DFT results

| Crystal | Space group | Case | Method | Remark | Result |
|---|---|---|---|---|---|
| 4H-SiC | P63mc | La on Si's site, site 2a at 0 0 0 | HSE06 | - | charge-state transition level (2+/+) referenced to the VBM 0.24 eV; charge-state transition level (2+/+) under the CBM 2.90 eV; charge-state transition level (+/0) referenced to the VBM 0.53 eV; charge-state transition level (+/0) under the CBM 2.61 eV; charge-state transition level (0/−) referenced to the VBM 1.10 eV; charge-state transition level (0/−) under the CBM 2.05 eV |
| monoclinic Ag4 Cd1 S7 Si2 | Cc, no. 9 | S on the Cd site | r2SCAN with HSE06 band edges | further charges may be stable | charge-state transition level (−/2−) referenced to the VBM 1.41 eV; charge-state transition level (−/2−) under the CBM 0.97 eV |
| orthorhombic Ga1 S3 Y1 | Ama2, no. 40 | N-on-S substitution, Wyckoff position 4b at (0.25, 0.28, 0.23) | r2SCAN+rVV10 with HSE06 band edges | further charges may be stable | charge-state transition level (0/−) referenced to the VBM 0.74 eV; charge-state transition level (0/−) under the CBM 2.10 eV |
| monoclinic Ba1 F10 Ti2 | C2/c, no. 15 | La-on-Ba substitution | r2SCAN with HSE06 band edges | further charges may be stable; Its formation energy is below zero at every Fermi level, so either the crystal takes up this defect in bulk, or a competing phase that would limit it isn't listed | charge-state transition level (+/0) referenced to the VBM 4.49 eV; charge-state transition level (+/0) under the CBM 1.71 eV |
| marcasite-type osmium ditelluride | - | Br-on-Te substitution | HSE06 | - | charge-state transition level (+/0) referenced to the VBM 0.58 eV; charge-state transition level (+/0) under the CBM 0.54 eV; charge-state transition level (0/−) referenced to the VBM 0.96 eV; charge-state transition level (0/−) under the CBM 0.16 eV |
| trigonal Br6 Ca1 Li1 Y1 | P-31c, no. 163 | Zr-on-Y substitution | HSE06 | - | charge-state transition level (+/0) referenced to the VBM 2.98 eV; charge-state transition level (+/0) under the CBM 2.23 eV; charge-state transition level (0/−) referenced to the VBM 4.43 eV; charge-state transition level (0/−) under the CBM 0.79 eV |
| low clinoenstatite magnesium metasilicate | - | Si interstitial | HSE06 | further charges may be stable | charge-state transition level (4+/2+) referenced to the VBM 2.92 eV; charge-state transition level (4+/2+) under the CBM 3.82 eV; charge-state transition level (2+/0) referenced to the VBM 4.52 eV; charge-state transition level (2+/0) under the CBM 2.21 eV |
| Th2O(PO4)2 | Cmce | interstitial H | HSE06 | - | charge-state transition level (+/−) referenced to the VBM 4.62 eV; charge-state transition level (+/−) under the CBM 2.33 eV |
| triclinic F3 O1 Sb1 | P-1, no. 2 | F interstitial | r2SCAN+rVV10 with HSE06 band edges | - | charge-state transition level (+/0) referenced to the VBM 1.80 eV; charge-state transition level (+/0) under the CBM 3.09 eV; charge-state transition level (0/−) referenced to the VBM 2.02 eV; charge-state transition level (0/−) under the CBM 2.88 eV |
| monoclinic Al14 Mg3 O24 | Cm, no. 8 | Ni-on-Mg substitution, 2a (0.17, 0, 0.42) | r2SCAN with HSE06 band edges | further charges may be stable | charge-state transition level (+/0) referenced to the VBM 1.87 eV; charge-state transition level (+/0) under the CBM 4.56 eV; charge-state transition level (0/−) referenced to the VBM 5.02 eV; charge-state transition level (0/−) under the CBM 1.41 eV |
| ferroelectric lithium metaniobate | - | As-on-Nb substitution | DD-RSH-CAM | - | charge-state transition level (4+/2+) referenced to the VBM 2.19 eV; charge-state transition level (4+/2+) under the CBM 4.02 eV; charge-state transition level (2+/0) referenced to the VBM 2.20 eV; charge-state transition level (2+/0) under the CBM 4.00 eV; charge-state transition level (0/2−) referenced to the VBM 4.45 eV; charge-state transition level (0/2−) under the CBM 1.76 eV |
| hexagonal gallium mononitride | - | Si-on-Ga substitution neighboring a F-on-N substitution | r2SCAN | - | charge-state transition level (3+/+) referenced to the VBM 1.49 eV |
| scheelite-type BaMoO4 | I41/a | interstitial H | HSE06 | - | charge-state transition level (+/0) referenced to the VBM 4.32 eV; charge-state transition level (+/0) under the CBM 1.26 eV; charge-state transition level (0/−) referenced to the VBM 4.69 eV; charge-state transition level (0/−) under the CBM 0.90 eV |
| rhombohedral K1 P3 Zn4 | R-3m, no. 166 | Zn vacancy, 6c site (0, 0, 0.2) | HSE06 | - | charge-state transition level (0/2−) referenced to the VBM 0.35 eV; charge-state transition level (0/2−) under the CBM 0.85 eV |
| tetragonal calcium dicarbide | I4/mmm, no. 139 | B-on-C substitution | r2SCAN with HSE06 band edges | - | charge-state transition level (+/0) referenced to the VBM 2.54 eV; charge-state transition level (+/0) under the CBM 0.07 eV |
| monoclinic Bi1 Sb3 Se6 | P2_1/m, no. 11 | Sn-on-Sb substitution, on the 2e position, fractional coordinates 0.94, 0.25, 0.17 | r2SCAN+rVV10 with HSE06 band edges | - | charge-state transition level (0/−) referenced to the VBM 0.00 eV; charge-state transition level (0/−) under the CBM 0.83 eV |
| hexagonal As1 Ba1 Li1 | P-6m2, no. 187 | Li on the Ba site | r2SCAN+rVV10 with HSE06 band edges | - | charge-state transition level (0/−) referenced to the VBM 0.01 eV; charge-state transition level (0/−) under the CBM 1.21 eV |
| alpha-dibismuth trimolybdenum dodecaoxide | - | Mn-on-Mo substitution, on the 4e position, fractional coordinates 0.26, 0.13, 0.8 | r2SCAN with HSE06 band edges | - | charge-state transition level (0/−) referenced to the VBM 1.56 eV; charge-state transition level (0/−) under the CBM 2.12 eV; charge-state transition level (−/2−) referenced to the VBM 2.46 eV; charge-state transition level (−/2−) under the CBM 1.22 eV; charge-state transition level (2−/3−) referenced to the VBM 2.62 eV; charge-state transition level (2−/3−) under the CBM 1.06 eV |
| CuGa3As2Te2 | P-4m2 | Ga on Cu's site | HSE06 | further charges may be stable | charge-state transition level (2+/+) referenced to the VBM 0.90 eV; charge-state transition level (2+/+) under the CBM 0.03 eV; charge-state transition level (+/0) referenced to the VBM 0.93 eV; charge-state transition level (+/0) under the CBM 0.00 eV |
| Mg3Al2Si3O12 | Ia-3d | Be on Al's site | HSE06 | further charges may be stable | charge-state transition level (0/−) referenced to the VBM 0.86 eV; charge-state transition level (0/−) under the CBM 6.19 eV |
| orthorhombic calcium magnesium silicide | Pnma, no. 62 | Mg interstitial | HSE06 | further charges may be stable | charge-state transition level (2+/+) referenced to the VBM 0.24 eV; charge-state transition level (2+/+) under the CBM 0.05 eV; charge-state transition level (+/0) referenced to the VBM 0.28 eV; charge-state transition level (+/0) under the CBM 0.01 eV |
| LaZnPO | P4/nmm | interstitial H | HSE06 | - | charge-state transition level (+/−) referenced to the VBM 1.26 eV; charge-state transition level (+/−) under the CBM 0.17 eV |
| YCuW2O8 | P-1 | F on O's site, site 2i at 0.49 0.27 0.07 | HSE06 | - | charge-state transition level (+/0) referenced to the VBM 1.15 eV; charge-state transition level (+/0) under the CBM 1.21 eV |
| baddeleyite-type hafnium(IV) oxide | - | Ca-on-Hf substitution neighboring a Ca-on-Hf substitution | PBE0 | the host may rearrange around Ca_Hf–Ca_Hf(-2) | charge-state transition level (2−/4−) referenced to the VBM 2.45 eV |